vdW-DF-C09 gives the point defect Y_Ba (site 2 of 2) in hexagonal BaFeO₃ (1 in 6) (remark: doubtful: it includes the strain energy of another functional's geometry) a substitutional energy of -0.68 eV.

vdW-DF2 predicts that Hf5ZrC4N2 (P3m1) has a DOS near EF (about ±0.4 eV) of 0.178 states/eV per atom.

PBEsol gives the (010) face of orthorhombic ordered Ge₂.₅Si₁.₅C (Imm2) (3.6 Å film) a calculated bandgap of 0.00 eV.

r²SCAN gives the neutral point defect Oᵢ in monoclinic Sc₆Sb₅Se (C2/m) (36-atom cell, from the pure elements) a formation energy E_f of -2.63 eV.

PBEsol gives CuSnSbSe3 (P21/m) a unit cell dimension a of 8.245 Å, a unit-cell parameter b of 3.993 Å, a cell parameter along the c axis of 8.829 Å, a theoretical density of 6.290 g/cm³, a mean nearest-neighbour distance of 2.665 Å and a β angle of the conventional unit cell of 100.7 deg.

r²SCAN gives the (100) face of tetragonal tantalum vanadium silicide (Ta₂VSi₂) (P4/mbm) (6.4 Å film) an E_surf of 2.83 J/m².

r²SCAN gives tetragonal CaNbRh intermetallic (P4/nmm) a DOS near EF (about ±0.4 eV) of 0.666 states/eV per atom.

r²SCAN predicts that Pt6Ni2Al (C2/m) has a smallest interatomic separation of 2.535 Å.

EAM (force field) gives hexagonal Ni₇Cu₂ intermetallic (P6̄2m) (remark: without LO-TO splitting) an ω_max(Γ) of 280 cm-1.

PBEsol+DMFT gives a two-dimensional (2D) nanosheet of monoclinic hafnium zirconium vanadium selenide (HfZrV₂Se₈) (C2/m) (1 layer) a long-time d-shell moment in the paramagnet (maximum over sites) of 1.098 Bohr magnetons, a max. instantaneous d moment of 2.014 Bohr magnetons and a mass enhancement m*/m of 1.967.

LDA gives the neutral point defect V_Sb (site 1 of 3) in triclinic InGa₆As₄Sb₃ (P1) (28-atom cell, from the pure elements) (remark: doubtful: it includes the strain energy of another functional's geometry) a formation energy E_f of 2.83 eV.

HSE06 predicts that triclinic Cd₂ZnHg₃S₅Te (P1) has an average bond length from Hg to its 4 closest atoms of 2.613 Å.

r²SCAN gives hexagonal RuCo₃ intermetallic (P6̄m2) a DOS near EF (about ±0.2 eV) of 0.951 states/eV per atom, a ⟨vF⟩ of 3.288 10⁵ m/s, a DOS spin polarization near EF of -24.75 % and a highest spin magnetic moment among all atomic sites of 1.861 Bohr magnetons.

PBEsol gives the neutral point defect Pt_Hf in rhombohedral Hf₂V₃Pt intermetallic (R3̄m) (24-atom cell, from the pure elements) a formation energy E_f of 0.45 eV.

r²SCAN gives BaSrNH (Cm) (remark: doubtful) a hole effective mass (harmonic mean over directions) of 1.720 mₑ.

r2SCAN-L gives the point defect Ag_Bi in tetragonal zircon bismuth orthovanadate (1 in 8) (remark: doubtful: it includes the strain energy of another functional's geometry) a substitutional energy of 5.50 eV.

r²SCAN gives orthorhombic Sc₄CSeS (Imma) a DOS near EF (about ±0.4 eV) of 0.545 states/eV per atom.

PBEsol predicts that PtPdIn (C2/m) has a Debye temperature derived from elastic moduli of 265.4 K.

PBEsol+D3(BJ) gives monoclinic CsHg₂TlTe₂Se₂ (C2) an E_form of -0.30 eV per atom.

PBEsol predicts that a neutral Cu vacancy in Cu2Al5 (R-3m) (49-atom cell) has a DOS near EF (about ±0.4 eV) of 0.353 states/eV per atom.

HISS+SOC predicts that orthorhombic mercuric selenide (Pmmn) has a calculated lowest direct bandgap of 0.547 eV. When HgSe (F-43m) is measured, the band gap is 0.0 eV (zero-gap material).

HSE06 gives NaMg2AlSe4 (I-42m) an E_form of -1.29 eV per atom.

PBEsol+DMFT predicts that beta-Al2TiO5 (Cmcm) has a long-time d-shell moment in the paramagnet (maximum over sites) of 0.045 Bohr magnetons and a max. instantaneous d moment of 1.172 Bohr magnetons.

r²SCAN predicts that rhombohedral Mg₂Cd₃S₄Te (R3m) has an electron band mass of 0.20 mₑ.

HSE06 predicts that the neutral point defect V_Sb in tetragonal ScSbTe (I4/mmm) (30-atom cell, from the pure elements) (remark: doubtful: it includes the strain energy of another functional's geometry) has a formation energy E_f of -0.28 eV.

SevenNet-0 (machine-learned potential) predicts that hexagonal MgGdAg intermetallic (P6̄2m) (remark: not the ground state) has a softest optical mode frequency at q = 0 (negative if unstable) of 53.60 cm-1.

LDA predicts that the (010) face of monoclinic ordered InCl₀.₆I₀.₄ (C2/m) (7.2 Å film) (remark: doubtful: the cell's symmetry or starting geometry may have kept it from a lower structure) has a calculated bandgap of 1.30 eV.

HSE06 gives the (10-11) surface of Cu2Sb3 (R-3c) (11.2 Å film) a WF of 4.46 eV.

r²SCAN predicts that S substituting for Se in In2TeSe (R-3m) (1 in 7) has a substitutional energy of 0.12 eV.

AM05 predicts that B2 rhodium aluminide (Pm3̄m) has a DOS near EF (about ±0.4 eV) of 0.347 states/eV per atom.

LDA predicts that the point defect Ga_Al (site 3 of 3) in orthorhombic InAl₃PAs₃ (Pmm2) (1 in 12) has a substitutional energy of 0.42 eV.

HSE06+D3 predicts that a sheet of Bi2Sb4STe8 (Cm) (1 layer) has a calculated lowest direct bandgap of 1.334 eV.